formula; case; functional; remark; transition-state C–O bond length for the bond being broken [Å]; magnitude of the TS imaginary frequency with the slab atoms held fixed [cm⁻¹]; q_Bader(ads) at the TS [e]; zero-point energy correction to the forward activation energy [eV]
the reaction CHCHO* → C2H2* + O* on Ru(0001); -; rev-vdW-DF2; -; 1.81; 523; -1.09; -0.11
decomposition of surface-bound CH3C(O)CC(CH3)O to surface-bound CH3CCC(CH3)O and oxygen adatom on Mo(110); -; rev-vdW-DF2; -; 1.88; 370; -2.15; -0.06
decomposition of surface-bound CCCH2O to surface-bound CH2CC and oxygen adatom on Cu(111); -; rev-vdW-DF2; -; 2.12; 299; -1.25; -0.09
the reaction CHCO* → CHC* + O* on Rh(111) precovered with 6.0 O per nm²; 1.01 nm² cell; rev-vdW-DF2; "the barrier may be too high, as the path starts above the reactants' lowest state; the layer rearranges into a higher form than its reference, and a lower one may exist"; 1.99; 426; -0.83; -0.07
CH3OH* → CH3* + OH* on Al/Co-terminated CoAl(110); -; rev-vdW-DF2; the program warned about an electronic state; 2.25; 313; -0.60; -0.16
decomposition of surface-bound CO2 to surface-bound CO and oxygen adatom on Ir(211); -; rev-vdW-DF2; -; 1.68; 374; -0.72; -0.03
COOH* → CO* + OH* on Co/Si-terminated CoSi2(110); -; rev-vdW-DF2; the saddle is mainly another motion than the bond's breaking; 1.39; 31; -0.74; -0.05
elementary step CH3C(O)CHC(CH2)O* → CH3CCHC(CH2)O* + O* at the Ni/Si-terminated (111) surface of NiSi; -; rev-vdW-DF2; the barrier may be far too high, as the path may not begin at the reactant's lowest pose; 1.95; 326; -3.02; -0.05